## β-trisilicon tetranitride, Ir-on-Si substitution (Ir_Si), charge -2, spin 1/2, about C1 symmetry, nucleus: Si with 4 N at 1.66 to 1.78 Å, 2.78 Å from the atom with the most spin
HSE06 results
remark: the ground state is unsure; the isotropic part lacks core polarization
²⁹Si principal hyperfine coupling constant (smallest in magnitude): 5.42 MHz
median-magnitude eigenvalue of A(²⁹Si): 10.3 MHz
largest-magnitude principal value of the ²⁹Si hyperfine tensor: 10.9 MHz

## rutile SnO2 (space group P42/mnm), interstitial Ru, in the lowest form on its migration path
r²SCAN results
remark: a rival form or path lies close; not checked against measurements
relaxation volume at charge +2, Fermi level at the top of the valence band: 10.8 Å3
V_rel (q = +2, EF = CBM): 28.0 Å3

## α-cristobalite SiO2(101) slab bearing 4.9 single silanols (≡Si-OH) per square nanometer of surface, band of the bend of OH bonded to Si (mixed with the Si-O stretch of OH bonded to Si; motion of the slab's own bonds; the higher in wavenumber of 2 such; one mode per cell) at the reacting site after the step Mg-O-H* + HfCl4 → Mg-O-HfCl3* + HCl (earlier: MgCp2 binds at O-H and loses Cp as CpH, then H2O replaces the grafted group's Cp with OH, releasing CpH), 1.6 nm² per periodic cell
GGA-PBEsol results
remark: such values missed their lab check in r2SCAN+rVV10; the product may have lower forms
harm. freq.: 954 cm^-1

## bare wurtzite ZnO(10-10), surface Zn atom (bonded to 2 O, and to Cl of the adsorbate; 0.1 Å above the adsorbate-free surface's top heavy atom) beside the adsorbed product of the step TiCl3* → TiCl2* + Cl* (earlier: TiCl4 dissociates at its bond to Cl), coverage 0.75 per nm²
r²SCAN ΔSCF on r²SCAN+rVV10 geometries results
remark: its lab check passed, but had no case like this; the product may have lower forms
EB(Zn 2p3/2) − EB(substrate Zn 2p3/2): 1.52 eV
ΔBE_initial(Zn 2p3/2) vs. substrate peak: 1.56 eV
final-state term of ΔEB(Zn 2p3/2) relative to the substrate peak: -0.04 eV

## Ga2O3 in the amorphous phase, O atom (bonded to 3 Ga at 1.88 to 1.90 Å), melt-quench model no. 6, without defects
r²SCAN with semicore states results
remark: such values missed their lab check; a learned potential made the glass
¹⁷O quadrupole coupling constant (C_Q): 4.61 MHz

## the reaction NiCl2* → NiCl* + Cl* on Al-terminated Ni2Al3(10-11)
harmonic transition-state theory on optB88-vdW//rev-vdW-DF2 results
remark: the same calculation in rev-vdW-DF2 missed its lab check on barriers; it probably has a faster way to split
log10 of the forward rate constant in s⁻¹ at 200 °C: 11.4
log10 of the forward rate constant in s⁻¹ at 300 °C: 11.6
log10 of the forward rate constant in s⁻¹ at 400 °C: 11.7
log10(k_rev/s⁻¹) at 300 °C, per site at unit coverages: 9.4
log10 γ at 300 °C, γ = reaction probability per gas-surface collision: 0.0

## In single adatom on anatase TiO2 (101), no adsorbates
HSE06//r²SCAN+rVV10 results
remark: the same calculation in r2SCAN+rVV10 missed its lab check on barriers; the program warned about an electronic state
hopping barrier along the easiest diffusion direction: 0.388 eV
adatom migration barrier for hopping in the second most favourable direction: 0.851 eV

## H-passivated Ge(100)-(2×1), each dimer atom bonded to one H, reaction Ge-H* + Ti(NMe2)4 → Ge-NMe2* + TiH(NMe2)3 (ligand's swap with surface hydrogen), in-plane supercell area 1.28 nm²
r²SCAN+rVV10 results
ZPE correction to the activation barrier, relative to the adsorbed state: 0.00 eV
zero-point vibrational contribution to the energy of the activated complex, relative to the separated reactants: 0.02 eV
zero-point energy correction to the adsorption energy before reaction: 0.01 eV
change in zero-point energy from the separated reactants to the separated products: -0.01 eV

## rock-salt magnesium monoxide, Na–Na complex (Na_Mg–Na_Mg), charge -1, spin 1/2, about C2v symmetry, nucleus: Mg with 6 O at 2.03 to 2.12 Å, 2.05 Å from the atom with the most spin, mean of 2 alike
PBEsol on HSE06 geometries results
remark: HSE06, which gave the structure, may spread the hole too far; the isotropic part lacks core polarization
²⁵Mg Fermi contact term a_iso: 2.40 MHz
²⁵Mg axial hyperfine parameter b (A∥ = a + 2b): -0.28 MHz

## CH3CH(CH3)OH(ads) on Rh(111) with an initial EtCp coverage of 1.9 per nm², slab cell with a surface area of 1.57 nm²
optB88-vdW//rev-vdW-DF2 results
remark: the same calculation in rev-vdW-DF2 missed its lab check on clean surfaces; the clean surface's cell may differ in width; it binds differently on the clean surface
change in E_ads with respect to the pristine surface (positive = less strongly bound): 0.07 eV

## α-Ga2O3 (R-3c) with In at 6.25% of the Ga positions and a dopant density of 2.6 × 10²¹ /cm³, non-SOC calculation, ordered array of neutral impurities, host at its undoped r2SCAN lattice constants
LAK on r²SCAN geometries results
remark: the same calculation in HSE06 missed its lab check
calculated ΔEg on doping (host-like band edges): 0.029 eV

## antipolar orthorhombic Pbca HfO2 with a barium cation fraction of 6.25% and a compensating oxygen-vacancy concentration of 3.12% of O sites, coherent with the (111) plane of the polar phase at -2% biaxial strain, in its own most stable orientation, one SQS supercell (Hf30Ba2O62)
LDA results
remark: not checked against measurements
short lattice constant of the pseudocubic cell: 4.916 Å
bpc (apc ≤ bpc ≤ cpc): 5.037 Å
longest pseudocubic lattice parameter: 5.192 Å

## subsurface interstitial F under the Co/Si-terminated CoSi2(110) surface, the most weakly bound atom of an adsorbed layer of 9.9 F atoms/nm² (8 per cell), with the others left on the surface, most stable site up to 2.15 Å deep
BEEF-vdW on rescaled rev-vdW-DF2 geometries results
remark: the same calculation in rev-vdW-DF2 missed its lab check on pure metals; the layer reconstructs the surface, and other reconstructions may be lower; reference state: metastable, as a structure with a displaced host atom lies lower
ΔE vs. F(ads): 3.22 eV

## reactant complex of the gas-phase ligand exchange Sn(N(CH3)2)4 + BH3 → SnH(N(CH3)2)3 + BH2N(CH3)2, S = 0
PW6B95-D3(BJ)//ωB97X-D3(BJ) results
remark: not checked against measurements
ΔH_298 with respect to the isolated reactants: -169.4 kJ/mol

## cleavage of SiHCl3* into SiHCl2* and Cl* on the (100) face of Co/Si-terminated CoSi predosed with 3.2 Me-amd per square nanometre, 1.56 nm² cell, Me-amd: N,N'-dimethylacetamidinate
RPBE//rev-vdW-DF2 results
remark: the layer rearranges into a lower form than its reference; the layer has a lower arrangement that the search missed; the barrier may be too low, as DFT didn't follow the whole path
Ea of the reverse step, with the products adsorbed apart as the reference: 0.07 eV

## theta-Al2O3 (space group C2/m), N on O's site next to a vacancy of Al, charge 0, at a 3-fold site of O, Cs symmetry, local vibrational mode: the only one, mainly a stretch of O-N
r²SCAN results
remark: its lab check passed, but had no case like this
harm. freq.: 1363 cm^-1
harmonic frequency ω with nitrogen-15 substituted for the defect's nitrogen-14 atom: 1338 cm^-1
¹⁸O-labelled mode wavenumber in the harmonic approximation (label replacing one ¹⁶O at 1.28 Å from the N of the defect): 1329 cm^-1

## cubic diamond (carbon), substitutional Zn dopant (Zn_C), charge +1, spin 3/2, about Td symmetry, nucleus: Zn with 4 C at 1.82 Å, part of the defect, 1.82 Å from the atom with the most spin
PBEsol on HSE06 geometries results
remark: the isotropic part lacks core polarization
⁶⁷Zn Fermi contact parameter a: -19.2 MHz
⁶⁷Zn anisotropic hyperfine constant b (A∥ = a + 2b): 0.00 MHz

## Se-substituted GaP (F-43m, 3.12% Se occupancy on the P site, 7.7×10²⁰ cm⁻³), non-SOC calculation, ordered array of neutral impurities, host at its undoped r2SCAN lattice constants
HSE06 on r²SCAN geometries results
remark: not checked against measurements; the sampled k-points may miss some valleys
Fermi level position above the CBM: 0.244 eV

## reaction Pt(CH3)3(Cp)* → Pt(CH2)(CH3)2(Cp)* + H* on Si-terminated PtSi(011) (axes b < a < c) precovered with 2.5 H per nm², slab cell with a surface area of 1.58 nm²
harmonic transition-state theory on rev-vdW-DF2 results
remark: this method missed its lab check on clean surfaces' barriers; any barrier to entering the layer is left out; may be too fast, as any rise to the separated fragments isn't counted
log10 of the reactive sticking coefficient at 300 °C, neglecting site blocking by the layer: -7.4

## InGaZnO4 in the amorphous phase, Ga atom (bonded to 6 O; 3.90 Å from the defect) at an O vacancy with one H 2.6 Å away (charge -1; as H on metal; the missing O was bonded to 1 In, 1 Ga and 1 Zn; the metals nearest to the vacant site are In at 1.5 Å, Ga at 1.6 Å, Ga at 2.6 Å, Ga at 3.5 Å and Ga at 3.6 Å)
HSE06 on r²SCAN geometries results
remark: such values missed their lab check; a learned potential made the glass; the structure isn't a minimum in HSE06; metals trap two of the electrons, and in HSE06 such forms are almost never as stable as charge +1
⁷¹Ga quadrupole coupling constant (C_Q): 12.1 MHz

## amorphous Ga-Zn oxide (Ga:Zn = 1:5), Zn atom (bonded to 4 O at 1.87 to 2.04 Å), defect-free, quenched sample 5
LAK on r²SCAN geometries results
remark: such values missed their lab check; a learned potential made the glass
QCC C_Q for Zn-67: 27.3 MHz

## elementary step CH3C(O)2CHC(CH3)O* + * → CH3C(CH)O* + CH3C(O)O* on Pt(111)
rev-vdW-DF2 results
remark: not checked against measurements
energy of reaction with all species adsorbed separately: -1.48 eV

## ZnMgSe2 (space group P-4m2), Ta-on-Mg substitution (Ta_Mg), chemically ordered alloy
HSE06 results
highest stable charge q: 3 e
lowest stable charge state: 0.00 e

## a-Ga-Zn-O (cation ratio Ga:Zn = 2:1), O atom (bonded to 2 Ga and 2 Zn at 1.88 to 2.13 Å) (the lower in coupling of 2 such), melt-quench model no. 3, without defects
r²SCAN with semicore states results
remark: such values missed their lab check; a learned potential made the glass
¹⁷O quadrupole coupling constant (C_Q): -2.62 MHz